DFT results

## amorphous indium gallium zinc oxide with an atomic ratio of In:Ga:Zn = 1:1:2, O atom (neighbours Zn at 1.95 Å (which has 5 O), Zn at 1.96 Å (4 O), Zn at 2.07 Å (4 O), In at 2.20 Å (4 O); 3.38 Å from the defect) at an O vacancy (charge 0; the missing O was bonded to 2 In and 2 Zn; nearest metals Zn at 1.7 Å, In at 1.7 Å, In at 2.3 Å, Zn at 3.0 Å and Ga at 3.5 Å), 1 eV broadening, energy scale calibrated to ZnO's measured peak
r2SCAN with a full core hole results
remark: such values missed their lab check; a learned potential made the glass; the structure isn't a minimum in HSE06
O K-edge XANES onset energy at σ = 0.25 Mb: 531.98 eV
absorption-weighted mean photon energy ⟨E⟩ at the O K edge from 528 to 548 eV: 538.65 eV
photon energy of the 1st of 3 absorption maxima at the oxygen K edge: 534.8 eV
hν at the 2nd of 3 O K-edge absorption maxima: 538.3 eV
O K-edge absorption peak energy (3rd of 3 peaks): 545.3 eV

## Pd2Al3 (P-3m1), 0.2 at.% excess Pd
r2SCAN + transition-state theory with r2SCAN vibrations results
remark: this method missed its lab check on diffusion in compounds; a lower path may exist
E_a of the formula-unit net-transport diffusivity (not tracer) at 300 °C, ∥ c: 4.11 eV
log10 of the mass-transport (not tracer) diffusion coefficient of whole formula units in cm²/s at 100 °C along the c axis: -51.9
log10 of the mass-transport (not tracer) diffusion coefficient of whole formula units in cm²/s at 300 °C along the c axis: -32.6
log10 of the mass-transport (not tracer) diffusion coefficient of whole formula units in cm²/s at 400 °C along the c axis: -27.2
pre-exponential term of the formula-unit diffusion coefficient for net transport in the c direction (not a tracer diffusivity): 4000 cm²/s
pressure-derived activation volume V_a of the formula-unit mass-transport diffusivity (non-tracer), along [001]: 0.53 atomic volumes

## In-Zn-O in the amorphous phase (In:Zn at. ratio 2:1), In atom (neighbours O at 2.12, 2.15, 2.19, 2.21, 2.26 and 2.43 Å; nearest metal Zn at 3.11 Å; 5.46 Å from the defect) at an O vacancy holding one H (charge 0; as H on metal; the missing O was bonded to 4 In; nearest metals In at 2.0 Å, In at 2.2 Å, In at 2.2 Å, In at 2.7 Å and Zn at 3.6 Å)
HSE06 on r2SCAN geometries results
remark: a learned potential made the glass; it may ionize in a larger cell; this form is never the stable one in HSE06
s-projected atomic spin population (PAW sphere): 0.003 electrons
p-orbital spin population in the atom's PAW sphere: 0.002 electrons
d contribution to the atomic spin moment inside the PAW sphere: 0.001 electrons

## GaAs (F-43m) with Cd on 3.7% of the Ga sites (8.1×10²⁰ cm⁻³), periodic array of neutral dopants, at the undoped r2SCAN lattice
r²SCAN results
remark: the same calculation in HSE06 missed its lab check
Δm*_opt/m*_opt due to SOC (undoped host, rigid bands, same p): 23 %

## wurtzite AlN (P63mc), interstitial carbon atom, charge -2, no free-carrier scattering, 1e20 defects/cm³
PBEsol (partly with r2SCAN force constants) + T-matrix and Boltzmann transport results
remark: the same calculation in r2SCAN missed its lab check on dopants that give free carriers; the defect's scattering is probably a little low; from a small supercell, whose images affect the defect strongly
⟨τ_ph-def⁻¹⟩ at 2 THz: 1.9 ns⁻¹
⟨τ_ph-def⁻¹⟩ at 3 THz: 12 ns⁻¹
⟨τ_ph-def⁻¹⟩ at 4 THz: 51 ns⁻¹
⟨τ_ph-def⁻¹⟩ at 6 THz: 200 ns⁻¹
⟨τ_ph-def⁻¹⟩ at 8 THz: 150 ns⁻¹
⟨τ_ph-def⁻¹⟩ at 12 THz: 140 ns⁻¹

## Σ19 (331)[1-10] symmetric tilt grain boundary in bcc Nb
r²SCAN results
remark: this method missed its lab check
GB energy: 1.147 J/m2
area-normalized excess volume: 0.12 Å

## pristine α-Al2O3(0001), reaction Al* + Hacnac(g) → Al(acnac)* + H* (on O) (acnac = 4-iminopent-2-en-2-olate) at a top Al atom (originally bonded to 3 O), 1.37 nm² cell
r2SCAN+rVV10 results
remark: not checked against measurements
ligand-uptake reaction energy: -3.13 eV

## In-Ga-O in the amorphous phase (In:Ga at. ratio 3:1), In atom (bonded to 6 O at 2.06 to 2.48 Å), defect-free, quenched sample 4
LAK on r2SCAN geometries results
remark: such values missed their lab check, which had only other elements; a learned potential made the glass
C_Q (e²qQ/h) of ¹¹⁵In: -225 MHz

## O interstitial in amorphous InGaZnO4 (cooling rate 270 K/ps), at a site where it rests at charge 0 as a peroxide ion, with O bonded to Zn at 2.00 Å, In at 2.09 Å, and O bonded to In at 2.12 Å, Zn at 2.27 Å, Zn at 2.32 Å
r²SCAN results
remark: a learned potential made the glass; not checked against measurements, and a related check on crystals missed; one site in one model; includes a lasting rearrangement of the glass
charge-state transition level (0/-2) referenced to the VBM: 0.13 eV

## [1-10]-tilt symmetric (332) grain boundary in MoSi2 (C11b structure)
r²SCAN results
shortest Mo-Mo contact: 3.12 Å
closest Mo-Si approach: 2.36 Å
shortest Si-Si contact: 2.39 Å

## Cu (Fm-3m), complex of two phosphorus atoms replacing two copper atoms, 108-site supercell, 4.42 Å apart, on lattice sites 4.37 Å apart, sharing 2 host neighbours
RPBE on rescaled r2SCAN geometries results
remark: the same calculation in r2SCAN missed its lab check on indium's pairs in Cu and Ag
binding energy (positive for attraction): -0.012 eV

## hcp Co (P63/mmc), substitutional rhenium
RPBE results
solute local moment: -0.4 μB
difference in total spin moment between the defective and perfect supercells, M(defect) − M(perfect): -4.4 μB